{"formula": "dysprosium cobalt boride DyCo₂B₂", "sg": "I4/mmm", "xc": "phonons alone in r2SCAN, at 300 K", "electron mean free path λ at 300 K (r2SCAN) [nm]": 12.5}
{"formula": "lithium palladium arsenide Li₆Pd₅As", "sg": "P2/m", "xc": "phonons alone in r2SCAN, at 300 K", "electron mean free path λ at 300 K (r2SCAN) [nm]": 24.0}
{"formula": "Lu-Ag compound LuAg₄", "sg": "I4/m", "xc": "phonons alone in r2SCAN, at 300 K", "electron mean free path λ at 300 K (r2SCAN) [nm]": 19.3}
{"formula": "tungsten nitride W₇N", "sg": "Amm2", "xc": "phonons alone in r2SCAN, at 300 K", "electron mean free path λ at 300 K (r2SCAN) [nm]": 6.4}